{"formula": "orthorhombic HfTa5Mo6", "sg": "Immm, orthorhombic", "xc": "r2SCAN meta-GGA", "density of states N(E) averaged over approximately EF ± 0.4 eV [states/eV per atom]": 0.905}
{"formula": "tetragonal Fe2NiZnN", "sg": "P4/mmm, tetragonal", "case": "Ni-site Mn, 25% Mn-doped", "xc": "DFT (PBEsol)", "remark": "doubtful: the cell isn't fully relaxed", "density of states N(E) averaged over approximately EF ± 0.4 eV [states/eV per atom]": 0.893, "spin polarisation of the electronic states near the Fermi level [%]": -19.57, "total magnetization of the cell [μB]": 13.67, "maximum spin magnetic moment on a single atom [μB]": 1.566}
{"formula": "monoclinic TaPt2Se5Te", "sg": "Cm, monoclinic", "xc": "rVV10", "density of states N(E) averaged over approximately EF ± 0.4 eV [states/eV per atom]": 0.349}
{"formula": "W3VS4Te4", "sg": "P3m1", "case": "As substituting for Te (site 2 of 4), 1 in 16", "xc": "r²SCAN+D3(BJ)", "density of states N(E) averaged over approximately EF ± 0.4 eV [states/eV per atom]": 0.174, "spin polarisation of the electronic states near the Fermi level [%]": -26.24, "total magnetization of the cell [μB]": 4.755, "maximum spin magnetic moment on a single atom [μB]": 1.157}
{"formula": "A15 V3Pt", "sg": "Pm-3n, cubic", "case": "Pt-site Al, 12.5% Al-doped", "xc": "r²SCAN+SOC", "density of states N(E) averaged over approximately EF ± 0.4 eV [states/eV per atom]": 1.017}
{"formula": "orthorhombic ZrGe", "sg": "Pnma, orthorhombic", "case": "Zr-site Ta, 1 of 16 replaced", "xc": "r²SCAN+SOC", "remark": "doubtful: the average over energy may be far from the value at the Fermi level itself, and can even change the other way", "density of states N(E) averaged over approximately EF ± 0.4 eV [states/eV per atom]": 0.305}
{"formula": "Ca3LaTi4O12", "sg": "Pm", "xc": "WC", "density of states N(E) averaged over approximately EF ± 0.4 eV [states/eV per atom]": 0.206}
{"formula": "hexagonal Nb2Cu3Al", "sg": "P63/mmc, hexagonal", "case": "Nb-site Zr, 1 of 12 replaced", "xc": "r2SCAN meta-GGA", "density of states N(E) averaged over approximately EF ± 0.4 eV [states/eV per atom]": 0.743, "spin polarisation of the electronic states near the Fermi level [%]": -38.55, "total magnetization of the cell [μB]": 11.17, "maximum spin magnetic moment on a single atom [μB]": 0.832}
{"formula": "ZrCo2Zn", "sg": "P4/mmm", "case": "Mg substituting for Zn, 1 in 8", "xc": "DFT (PBEsol)", "density of states N(E) averaged over approximately EF ± 0.4 eV [states/eV per atom]": 0.343}
{"formula": "zeta′-Au5Sn", "case": "Sn-site Pb, 1 of 4 replaced", "xc": "HSE12s", "density of states N(E) averaged over approximately EF ± 0.4 eV [states/eV per atom]": 0.221}
{"formula": "orthorhombic Y4BiS3", "sg": "Cmmm, orthorhombic", "xc": "OFR2", "density of states N(E) averaged over approximately EF ± 0.4 eV [states/eV per atom]": 0.388}
{"formula": "triclinic Y6Si2SbTe3", "sg": "P-1, triclinic", "case": "neutral Sb antisite on the Te site (site 1 of 2), calculated in a cell of 36 atoms", "xc": "HSE06 hybrid DFT", "density of states N(E) averaged over approximately EF ± 0.4 eV [states/eV per atom]": 0.156}
{"formula": "tetragonal Ti3AuAl2", "sg": "P4/mmm, tetragonal", "case": "neutral H interstitial, calculated in a cell of 24 atoms", "xc": "DFT (PBEsol)", "density of states N(E) averaged over approximately EF ± 0.4 eV [states/eV per atom]": 0.849}
{"formula": "filled skutterudite SrPt4Ge12", "case": "Ge-site Si, 8.33% Si-doped", "xc": "rev-vdW-DF2", "density of states N(E) averaged over approximately EF ± 0.4 eV [states/eV per atom]": 0.469}
{"formula": "tetragonal V2MoMn", "sg": "P4/mmm, tetragonal", "case": "neutral vanadium antisite on the Mn site, calculated in a cell of 32 atoms", "xc": "HSE06 hybrid DFT", "density of states N(E) averaged over approximately EF ± 0.4 eV [states/eV per atom]": 0.490}
{"formula": "Sc2HfZr4Ti", "sg": "P4/mmm", "case": "neutral Sc vacancy (next to 4 Hf and 8 Zr), 32-atom cell", "xc": "HSE06 hybrid DFT", "density of states N(E) averaged over approximately EF ± 0.4 eV [states/eV per atom]": 1.129}